Calculated properties

We ran PBEsol on rescaled r²SCAN geometries on cleavage through a sheet of Ta on Ru sites in the (0001) plane of Ru [P63/mmc] (7.9 Ta per nm² or 1 per 2 primitive cells of the plane, neutral cell, cut between atomic planes 2.13 Å apart) (remark: the same calculation in r2SCAN missed its lab check) and found that its change in relaxed ideal work of fracture per Ta atom (energy at the new surface minus that in the bulk, negative if embrittling) is -0.18 eV and its relative shift of the relaxed separation work from the pure-crystal value is -3.7 %.